Formula & Symmetry & Case & Functional & Remark & Result \\
\hline
trigonal CoNiCu$_{2}$Al$_{6}$ & P3m1, No. 156 & neutral V$_{Al}$ (next to 3 Cu and 3 Ni), simulation box of 30 atoms & DFT-PBEsol & - & near-Fermi-level density of states (DOS, window half-width ≈ 0.4 eV) 0.305 states/eV per atom \\
(010)-oriented orthorhombic W$_{3}$Ag$_{2}$ surface & Fmmm, No. 69 & 4.4-Å-thick slab & AM05 & - & calculated bandgap 0.0 eV \\
(001)-oriented orthorhombic Co$_{2}$NiSi$_{6}$ surface & Immm, No. 71 & 16.8-Å-thick slab & WC & - & workfunction 4.9 eV \\
trigonal InGaAlN$_{3}$ & P3m1, No. 156 & Cd$_{Al}$, on 1 of 4 sublattice sites & WC & doubtful & net magnetic moment of the simulation cell (spin only) 0.283 μB; highest spin moment of any atom 0.021 μB \\
orthorhombic ZrTiSi$_{2}$ & Pmn2$_{1}$, No. 31 & - & DFT-PBE & - & bulk modulus B 143 GPa \\
Ga3N2As & I-4m2 & (100) surface, 3.5 Å film & DFT-PBE & - & calculated bandgap 0.0 eV \\
trigonal PdTeSe & P3m1, No. 156 & - & DFT-PBEsol & - & near-Fermi-level density of states (DOS, window half-width ≈ 0.4 eV) 0.419 states/eV per atom \\
trigonal GaAlNP & P3m1, No. 156 & Pb$_{Ga}$ (next to 4 N), 12.5% Pb-doped & revPBE+D3(BJ) & doubtful & net magnetic moment of the simulation cell (spin only) 0.076 μB; highest spin moment of any atom 0.018 μB \\
Cd4Hg2S5Te & P1 & neutral S interstitial, 24-atom cell & DFT-HSE06 & - & calculated widest gap in the density of states around E$_{F}$ 1.131 eV; calculated energy gap between occupied and unoccupied states 1.131 eV \\
(11-20)-oriented rhombohedral PbSnSSe surface & R3m, No. 160 & 8.4-Å-thick slab & rVV10 & - & calculated min. direct gap 1.007 eV \\
(10-10)-oriented hexagonal NaBaP surface & P-62m, No. 189 & 6.8-Å-thick slab & B3LYP & - & electron affinity 1.6 eV \\
(0001)-oriented hexagonal Rb$_{3}$Bi surface & P6$_{3}$/mmc, No. 194 & 11.6-Å-thick slab & revPBE+D3(BJ) & - & ionisation energy 2.0 eV \\
YLuSc2O6 & R3 & - & SevenNet-0 (machine-learned potential) & - & Hill shear modulus 67.39 GPa; aggregate Young's modulus Y (VRH) 171.9 GPa; elastic constant C$_{11}$ 276.9 GPa; elastic constant C$_{12}$ 114.3 GPa; elastic constant C$_{13}$ 63.36 GPa; elastic constant C$_{33}$ 168.4 GPa \\
tetragonal TiCoCuAl & P4mm, No. 99 & - & r2SCAN+rVV10 & - & calculated bandgap 0.0 eV \\
(100)-oriented tetragonal ZrHfO$_{4}$ surface & I-4m2, No. 119 & 8.0-Å-thick slab & revPBE & - & electron affinity 2.6 eV \\
(010)-oriented orthorhombic YVSi$_{2}$ surface & Pmc2$_{1}$, No. 26 & 10.8-Å-thick slab & DFT-PBEsol & - & near-Fermi-level density of states (DOS, window half-width ≈ 0.2 eV) 0.867 states/eV per atom \\
Ge & - & - & BLYP & doubtful & near-Fermi-level density of states (DOS, window half-width ≈ 0.2 eV) 0.015 states/eV per atom \\
ZnIn2S4 & I41/amd & Li substituting for Zn, 1 in 4 & DFT-PBEsol & - & unit-cell edge length a 7.469 Å; c-axis length 10.68 Å; mean dopant-site bond length (CN = 4) 2.415 Å; change in cell volume per atom 0.458 % \\
trigonal GeSb$_{4}$Te$_{7}$ & - & Bi$_{Te}$ (site 3 of 4), on 1 of 21 sublattice sites & PET-MAD-S 1.6 (machine-learned potential) & doubtful: it includes the strain energy of another functional's geometry & substitutional energy 1.0 eV \\
GeSb2STe3 & R3m & sheet, 1 layer & DFT (LDA) & - & calculated bandgap 0.5 eV \\
rhombohedral InScZnO$_{4}$ & R3m, No. 160 & - & DFT-PBEsol & without LO-TO splitting & highest optical phonon frequency at Γ 634 1/cm \\
(110)-oriented cubic LiMgPdHg surface & F-43m, No. 216 & 6.9-Å-thick slab & DFT-PBEsol & - & workfunction 4.0 eV \\
monoclinic Sc$_{3}$In$_{2}$N$_{5}$ & C2/m, No. 12 & - & DFT-PBEsol & - & cell volume per atom 12 Å³ per atom \\
(110)-oriented tetragonal RuIr surface & P4/mmm, No. 123 & 9.5-Å-thick slab & DFT-PBE & - & workfunction 4.8 eV \\